Simulation summary

With r2SCAN, we obtain for a 2D sheet of W2S3Se (remark: doubtful) a conduction band minimum below the vacuum level of 3.5 eV.
With r²SCAN+rVV10, we obtain for HfTaSi2 (P4/mmm) a formation enthalpy of -0.3 eV/atom.
Calculations on AgNaF2 (R-3m) with PBE+D3 yield a formation enthalpy of -1.8 eV/atom.
Calculations on orthorhombic Ga2AlN3 (Immm) with PBEsol yield a unit cell dimension a of 2.947 Å, a b lattice parameter of 4.166 Å, a lattice parameter c of 8.845 Å, a density of 6.376 g/cc, a mean nearest-neighbour distance of 2.066 Å and a distance from nitrogen to the closest atom in its first coordination shell of 2.049 Å.